With r²SCAN+rVV10, we obtain for Br6Na2Te in R-3, rhombohedral (for T = 300 K) an a-axis phonon thermal conductivity κ_ph of 0.87 W/m-K, a lattice thermal conductivity along the b axis of 0.87 W/m-K and a c-axis phonon thermal conductivity k_ph of 0.34 W/m-K.
With r²SCAN, we obtain for TiP-type HfAs in P63/mmc a (1/ρ)(dρ/dT) at room temperature of 0.35 % per K, an electrical resistivity at 77 K of 6.6 μΩ-cm, an electrical resistivity ρ at room temperature of a 8 nm wire oriented along the most favourable of the three axes of 55 μΩ-cm, a current-weighted electron mean free path at room temperature of 7.8 nm, a Drude scattering time τ at room temperature of 14 fs and an electronic thermal conductivity LσT at room temperature (Wiedemann–Franz) of 20 W/m-K.
With r²SCAN+rVV10 and r²SCAN, we obtain for Ag2BaGeS2Se2 in C2, monoclinic an elastic stiffness C11 of 83.9 GPa, an elastic stiffness C12 of 27.8 GPa, an elastic stiffness C13 of 36.0 GPa, an elastic stiffness C22 of 53.0 GPa, an elastic stiffness C23 of 29.9 GPa and an elastic stiffness C33 of 83.7 GPa.
Calculations on Pb3SeZr5 in P63/mcm, hexagonal with r²SCAN yield a mean on-site interatomic force constant (IFC) for Zr of 130 N/m, a mean on-site interatomic force constant (IFC) for Pb of 139 N/m and a mean on-site interatomic force constant (IFC) for Se of 144 N/m.
With HSE06 with spin–orbit coupling, we obtain for positive charge carriers (holes) in elemental selenium (Se) in C2221, orthorhombic a highest power factor normalised by the relaxation time at room temperature of 22 ×10¹⁰ W/(m K² s), a highest power factor normalised by the relaxation time at 600 K of 55 ×10¹⁰ W/(m K² s) and a highest power factor normalised by the relaxation time at 900 K of 75 ×10¹⁰ W/(m K² s).
With r²SCAN, we obtain for Cs2AlP3O10 in P21/c a mean on-site interatomic force constant (IFC) for Cs of 32 N/m, a mean on-site interatomic force constant (IFC) for Al of 298 N/m, a mean on-site interatomic force constant (IFC) for P of 1053 N/m and a mean on-site interatomic force constant (IFC) for O of 383 N/m.
With HSE06 with spin–orbit coupling, we obtain for positive charge carriers (holes) in YDS (Y2Si2O7) in P21/m, monoclinic a 900 K Seebeck coefficient when doped to 1e+18 carriers per cubic centimeter of 806 μV/K, a 900 K Seebeck coefficient when doped to 1e+19 carriers per cubic centimeter of 608 μV/K, a 900 K Seebeck coefficient when doped to 1e+20 carriers per cubic centimeter of 410 μV/K and a 900 K Seebeck coefficient when doped to 1e+21 carriers per cubic centimeter of 217 μV/K.
Calculations on O5PSb in C2/c, monoclinic (for T = 600 K) with r²SCAN yield an upper cut-off frequency enclosing 50% of the integrated spectral thermal conductivity κ(ω) for 100 nm grains of 91 1/cm and an upper cut-off frequency enclosing 90% of the integrated spectral thermal conductivity κ(ω) for 100 nm grains of 341 1/cm.
Calculations on Ba4Mn2O9Sr in P321, trigonal with r²SCAN+U and HSE06 (remark: signs depend on the cell's orientation) yield a piezoelectric charge constant (d11) of 1.8 pC/N and a piezoelectric charge constant (d14) of 0.1 pC/N.
With r²SCAN+U, we obtain for Sr2MnGe2O7 in P-421m a volume per atom of 15.2 Å³ per atom.
With r²SCAN, we obtain for hafnium zirconate (HfZrO4) in P-1, triclinic (remark: without LO-TO splitting) a highest phonon wavenumber at q = 0 (without LO–TO splitting) of 759 1/cm.
With r²SCAN+rVV10 and r²SCAN, we obtain for Ag2SeTe3Y2 in Cm, monoclinic an elastic stiffness C46 of -2.5 GPa.
Calculations on Cu4Er3Si4 in Immm, orthorhombic with r²SCAN yield a high-frequency edge of the phonon DOS of 407 1/cm, an average phonon frequency ⟨ω⟩ of 192 1/cm, a Debye temperature from the mean phonon frequency of 368 K, a largest frequency gap in the phonon band structure of 47 1/cm, a zero-point energy of 35.7 meV per atom and a specific heat at constant volume at 298 K of 0.290 J g⁻¹ K⁻¹.
With r²SCAN, we obtain for lanthanum pentaphosphide (LaP5) in P21/m, monoclinic a shortest P–P distance of 2.16 Å and a nearest-neighbour La–P distance of 3.04 Å.
With r²SCAN, we obtain for ZnBeO2 in I-42d an elastic stiffness C11 of 279 GPa, an elastic stiffness C12 of 150 GPa, an elastic stiffness C13 of 148 GPa, an elastic stiffness C33 of 216 GPa, an elastic stiffness C44 of 127 GPa and an elastic stiffness C66 of 119 GPa.
Calculations on Al2Cu2Se3Te in C2, monoclinic with r²SCAN yield a nearest-neighbour Al–Se distance of 2.41 Å, a nearest-neighbour Cu–Se distance of 2.42 Å and a nearest-neighbour Cu–Te distance of 2.55 Å.
Calculations on kagome CoSn with r²SCAN (remark: without LO-TO splitting) yield a highest phonon wavenumber at q = 0 (without LO–TO splitting) of 266 1/cm.
Calculations on Bi3InS6 in R3m, rhombohedral (for T = 300 K) with r²SCAN+rVV10 yield a 50% thermal conductivity accumulation frequency of 33 1/cm and a 90% thermal conductivity accumulation frequency of 144 1/cm.
With r²SCAN and r²SCAN+rVV10, we obtain for CrCu2S4 in I-42m, tetragonal a max. EO coefficient r_ij of 5.80 pm/V, a max. electro-optic FOM (n³r) of 149 pm/V and a max. EO figure of merit n³r/ε_r (ε_r parallel to the field) of 17.3 pm/V.
With r²SCAN+U, we obtain for βI-lithium cobalt orthosilicate (for T = 600 K) an upper cut-off frequency enclosing 50% of the integrated spectral thermal conductivity κ(ω) for 100 nm grains of 81 1/cm and an upper cut-off frequency enclosing 90% of the integrated spectral thermal conductivity κ(ω) for 100 nm grains of 168 1/cm.
Calculations on B2CS in I-42d, tetragonal with r²SCAN yield a volume per atom of 8.8 Å³ per atom.
Calculations on CoMnO6Se in C2/c, monoclinic with r²SCAN+U yield a mean on-site interatomic force constant (IFC) for Co of 570 N/m, a mean on-site interatomic force constant (IFC) for Mn of 222 N/m, a mean on-site interatomic force constant (IFC) for Se of 588 N/m and a mean on-site interatomic force constant (IFC) for O of 264 N/m.
Calculations on holes in HfAuIn in F-43m with r²SCAN with spin–orbit coupling (remark: The undoped crystal's own electrons and holes change the coefficient by 10 μV/K or more up to 10¹⁹ per cm³ at 600 K and up to 10²⁰ at 900 K, and the second set's often at heavier doping and lower temperature too. Those values, of which some even have their sign reversed, hang on the gap, and on giving electrons and holes the same relaxation time. HSE06 gives these bands a gap of 0.51 eV) yield a 300 K Seebeck coefficient when doped to 1e+18 carriers per cubic centimeter of 578 μV/K, a 300 K Seebeck coefficient when doped to 1e+19 carriers per cubic centimeter of 381 μV/K, a 300 K Seebeck coefficient when doped to 1e+20 carriers per cubic centimeter of 190 μV/K and a 300 K Seebeck coefficient when doped to 1e+21 carriers per cubic centimeter of 52 μV/K.
With r²SCAN with spin–orbit coupling, we obtain for electrons in cubic HfO2 in Fm-3m a 600 K Seebeck coefficient when doped to 1e+18 carriers per cubic centimeter of -686 μV/K, a 600 K Seebeck coefficient when doped to 1e+19 carriers per cubic centimeter of -488 μV/K, a 600 K Seebeck coefficient when doped to 1e+20 carriers per cubic centimeter of -295 μV/K and a 600 K Seebeck coefficient when doped to 1e+21 carriers per cubic centimeter of -134 μV/K.
Calculations on CaFeO6Te in P312, trigonal with r²SCAN+U and PBEsol+U yield a highest longitudinal-optic (LO) polar mode frequency of 698 1/cm.
Calculations on conduction-band electrons in F4O5Sr3Ti2 in I4/mmm, tetragonal with r²SCAN with spin–orbit coupling yield a highest power factor normalised by the relaxation time at room temperature of 22 ×10¹⁰ W/(m K² s), a highest power factor normalised by the relaxation time at 600 K of 50 ×10¹⁰ W/(m K² s) and a highest power factor normalised by the relaxation time at 900 K of 72 ×10¹⁰ W/(m K² s).
With r²SCAN+rVV10, we obtain for Cu2MoSe4 in P-42m, tetragonal (for T = 300 K) a single-grain lattice thermal conductivity κ_l (a axis, 100 nm grain) of 4.4 W/m-K, a b-axis lattice thermal conductivity of a single 100 nm grain of 4.4 W/m-K and a κ_L along c in a single 100 nm grain of 0.71 W/m-K.
With HSE, we obtain for chalcopyrite-type BeP2Si a high-frequency dielectric constant of 8.32, an index of refraction (n) of 2.88, a Δn of 0.013, a normal-incidence reflectance below the band gap of 0.235 and an electronic dipole polarizability of 11.3 Å³ per formula unit.
Calculations on BiC4N4RbS4 in P21212, orthorhombic with r²SCAN yield a static ε_r of 13.2.
With HSE06 with spin–orbit coupling, we obtain for bismuth copper oxytelluride (BiCuOTe) in P4/nmm, tetragonal a Seebeck coefficient at zero doping and 300 K with 1/τ(E) ∝ DOS(E) of 27 μV/K, a Seebeck coefficient at zero doping and 600 K with 1/τ(E) ∝ DOS(E) of -120 μV/K and a Seebeck coefficient at zero doping and 900 K with 1/τ(E) ∝ DOS(E) of -105 μV/K.
Calculations on Sr2DyMoO6 in P21/c with r²SCAN+U yield a volume per atom of 13.9 Å³ per atom.
With r²SCAN, we obtain for F7SmSn in P21/c, monoclinic a high-frequency edge of the phonon DOS of 647 1/cm, an average phonon frequency ⟨ω⟩ of 271 1/cm, a Debye temperature from the mean phonon frequency of 519 K, a largest frequency gap in the phonon band structure of 84 1/cm, a zero-point energy of 50.3 meV per atom and a specific heat at constant volume at 298 K of 0.471 J g⁻¹ K⁻¹.